[HSE06] corundum (Al2O3), La incorporated on the Al sublattice complexed with C incorporated on the O sublattice, charge +1, spin 1/2, about C1 symmetry, nucleus: Al with 4 O at 1.75 to 2.14 Å and 1 C at 1.94 Å, 1.94 Å from the atom with the most spin (remark: this charge is never the stable one): net spin on the atom (in its Voronoi cell) = 0.032 electrons, net s spin on the atom (in its PAW sphere) = 0.009 electrons, net p spin on the atom (in its PAW sphere) = 0.015 electrons, net d spin on the atom (in its PAW sphere) = 0.007 electrons
[PBEsol on HSE06 geometries] diamond cubic Si, substitutional S impurity complexed with a substitutional In impurity, charge 0, spin 1/2, about C3v symmetry, nucleus: Si with 4 Si at 2.35 to 2.36 Å, 5.86 Å from the atom with the most spin, mean of 3 alike (remark: probably depends on the cell's size): net spin on the atom (in its Voronoi cell) = 0.005 electrons
[PBEsol on HSE06 geometries] C-type O3Y2, vacant Y site complexed with Ge incorporated on the Y sublattice, charge -1, spin 1/2, on the Y site with 6 O at a mean 2.28 Å and the Y site with 6 O at a mean 2.28 Å, about C1 symmetry, nucleus: Y with 6 O at 2.20 to 2.50 Å, 2.22 Å from the atom with the most spin (remark: this charge is never the stable one): net spin on the atom (in its Voronoi cell) = -0.009 electrons
[PBEsol on HSE06 geometries] rutile O2Sn [P4_2/mnm], H in an interstitial position complexed with Ga incorporated on the Sn sublattice, charge +1, spin 1/2, about C1 symmetry, nucleus: Sn with 6 O at 2.00 to 2.18 Å, 2.18 Å from the atom with the most spin: net spin on the atom (in its Voronoi cell) = -0.005 electrons
[r2SCAN on HSE06 geometries] 2H-AlN, N interstitial complexed with Zr incorporated on the Al sublattice, charge +1, spin 1/2, about C1 symmetry, nucleus: N with 1 N at 1.34 Å, 2 Al at 1.87 to 1.91 Å and 1 Zr at 2.16 Å, part of the defect, 1.34 Å from the atom with the most spin: net spin on the atom (in its Voronoi cell) = 0.253 electrons
[HSE06] ordered Hf0.5Zr0.5O2 [Pc], H in an interstitial position complexed with La incorporated on the Zr sublattice, polar orthorhombic phase, Hf and Zr in alternate (001) planes, charge +1, spin 1/2, about C1 symmetry, nucleus: Hf with 7 O at 2.02 to 2.34 Å, 2.08 Å from the atom with the most spin (remark: a lower, rearranged state exists): net spin on the atom (in its Voronoi cell) = -0.012 electrons, net s spin on the atom (in its PAW sphere) = -0.001 electrons, net p spin on the atom (in its PAW sphere) = -0.001 electrons, net d spin on the atom (in its PAW sphere) = -0.011 electrons
[HSE06] zinc-blende AsGa [F-43m], Ti in an interstitial position, charge +1, spin 3/2, about Td symmetry, nucleus: Ga with 4 As at 2.45 to 2.46 Å, 6.21 Å from the atom with the most spin, mean of 12 alike: net spin on the atom (in its Voronoi cell) = 0.001 electrons, net p spin on the atom (in its PAW sphere) = 0.001 electrons
[PBEsol on HSE06 geometries] baddeleyite-type HfO2, H in an interstitial position complexed with Y incorporated on the Hf sublattice, charge +1, spin 1/2, about C1 symmetry, nucleus: Hf with 7 O at 2.06 to 2.19 Å, 2.17 Å from the atom with the most spin: net spin on the atom (in its Voronoi cell) = -0.011 electrons
[PBEsol on HSE06 geometries] hexagonal GaN, S incorporated on the N sublattice complexed with Mn incorporated on the Ga sublattice, charge 0, spin 5/2, about Cs symmetry, nucleus: Mn with 3 N at 2.02 to 2.03 Å and 1 S at 2.33 Å, part of the defect and with the most spin: net spin on the atom (in its Voronoi cell) = 4.257 electrons
[DD-PBE0 on HSE06 geometries] c-BN, Si incorporated on the B sublattice complexed with O incorporated on the N sublattice, charge +1, spin 1/2, about Cs symmetry, nucleus: Si with 1 O at 1.66 Å and 3 N at 1.69 to 1.75 Å, part of the defect, 2.54 Å from the atom with the most spin (remark: this charge is never the stable one): net spin on the atom (in its Voronoi cell) = 0.163 electrons
[DD-PBE0 on HSE06 geometries] 4H-SiC [P63mc], vanadium (V, which isn't a vacancy) on Si's site next to interstitial H, 4H polytype, charge -2, spin 1, on the quasi-cubic site of Si, about Cs symmetry, nucleus: Si with 4 C at 1.84 to 1.96 Å and 1 H at 1.86 Å, 2.97 Å from the atom with the most spin: net spin on the atom (in its Voronoi cell) = 0.009 electrons
[PBEsol on HSE06 geometries] hexagonal La2O3 [P-3m1], Sb on La's site, charge +1, spin 1/2, about C3v symmetry, nucleus: La with 7 O at 2.40 to 2.75 Å, 5.65 Å from the atom with the most spin, mean of 3 alike (remark: this charge is never the stable one): net spin on the atom (in its Voronoi cell) = 0.003 electrons
[HSE06] hafnon (HfO4Si), Y incorporated on the Hf sublattice complexed with F incorporated on the O sublattice, charge +1, spin 1/2, about Cs symmetry, nucleus: Si with 4 O at 1.60 to 1.69 Å, 1.69 Å from the atom with the most spin: net spin on the atom (in its Voronoi cell) = -0.016 electrons, net s spin on the atom (in its PAW sphere) = -0.003 electrons, net p spin on the atom (in its PAW sphere) = -0.010 electrons, net d spin on the atom (in its PAW sphere) = -0.004 electrons
[r2SCAN on HSE06 geometries] monoclinic Ga2O3, H in an interstitial position complexed with Li incorporated on the Ga sublattice, charge +1, spin 1, on the Ga site with 4 O at a mean 1.84 Å, about Cs symmetry, nucleus: Ga with 4 O at 1.82 to 1.89 Å, 1.89 Å from the atom with the most spin, mean of 2 alike: net spin on the atom (in its Voronoi cell) = -0.006 electrons
[r2SCAN on HSE06 geometries] baddeleyite (O2Zr), Cl incorporated on the O sublattice complexed with C incorporated on the O sublattice, charge -2, spin 1/2, on the O site with 4 Zr at a mean 2.21 Å and the O site with 3 Zr at a mean 2.09 Å, about C1 symmetry, nucleus: Zr with 7 O at 2.02 to 2.31 Å, 3.27 Å from the atom with the most spin: net spin on the atom (in its Voronoi cell) = 0.021 electrons
[PBEsol on HSE06 geometries] MgO [Fm-3m], Tc on Mg's site, charge +3, spin 1, about D4h symmetry, nucleus: Tc with 6 O at 1.93 to 2.01 Å, part of the defect and with the most spin: net spin on the atom (in its Voronoi cell) = 1.421 electrons